Computed values

At the PBEsol ΔSCF on r²SCAN+rVV10 geometries level, a surface In atom (bonded to 3 P, and to C of the adsorbate; level with the adsorbate-free surface's top heavy atom) beside the adsorbed product of the step InMe3 → InMe2* + Me* on bare InP(110) (coverage 0.68 per nm²) (remark: its lab check passed, but had no case like this; the product may have lower forms) shows a core-level In 3d5/2 binding-energy shift (relative to the substrate's own line) of -0.34 eV.